crystal; space group; system; method; work function [eV]
Ni2Mg3Ho2; Cmmm; (061) face, NSP calculation; r2SCAN; 3.5
Fe5Si; P-3m1; (01-12) surface; r2SCAN; 4.8
GdCa3Te4; R-3m; (01-18) face; r2SCAN; 3.0
Ba3Nb2S7; I4/mmm; (101) surface; r2SCAN; 4.1
IrFe5Si2; P-4m2; (111) face; r2SCAN; 4.3
Cu3BaSe3; Pm-3n; (110) face; r2SCAN; 3.7
Pd6MnTa; P4/mmm; (112) face; r2SCAN; 4.8
Zr5AuIn2; P4/mmm; (201) surface; PBEsol; 4.2
Cr5S8; C2/m; (20-1) face; r2SCAN; 5.1
BiCa2O4; Pbam; (011) face; r2SCAN; 3.9
Ni5LaGe2; Immm; (123) face, NSP calculation; r2SCAN; 3.8
SnNbTi2; Cmcm; (010) face; PBEsol; 4.5
Pd3Ge; I4/mcm; (100) face; r2SCAN+rVV10; 4.4
Ga2NiCo; P4/mmm; (110) face; r2SCAN; 4.8
W3Ti; Immm; (103) face; r2SCAN; 3.9
Ni2SrGe; P6_3/mmc; (0001) face, NSP calculation; r2SCAN+rVV10; 2.5